Calculated properties

- rock-salt strontium telluride (Fm-3m, cubic), gap: own, wavelength: 450, thickness: 500: r²SCAN with independent particles and r²SCAN's gap, at 450 nm index of refraction at λ = 450 nm (if hν is below the direct bandgap) 2.89, birefringence Δn at 450 nm for a photon energy below the direct gap 0.000